compound & symmetry & method & result \\
\hline
IrSF & No. 156 & r2SCAN+rVV10 & lowest optical-branch frequency at the BZ center (negative for an imaginary mode) 249.4 1/cm \\
Ga7As4Sb3 & R3m & r2SCAN & lowest optical-branch frequency at the BZ center (negative for an imaginary mode) 30.89 1/cm; average lattice thermal conductivity at room temperature 19.31 W/(m K); in-plane (⊥ c) lattice thermal conductivity at room temperature 21.61 W/(m K); c-axis κ_lat at room temperature 14.72 W/(m K); isotopically pure lattice thermal conductivity κ_pure at room temperature, averaged over x, y and z 19.70 W/(m K) \\